DFT results

Crystal, Space group, Method, Least plasma energy over polarisations [eV], Share of sunlight that a flat surface absorbs [%], Plasmonic quality −ε1/ε2 at 633 nm, Reflectance at 633 nm [%], Transmittance of daylight through a film 10 nm thick [%]
tetragonal BiAcTe, P4/nmm, DFT (r2SCAN), 0.63, 50, 0.00, 34, 71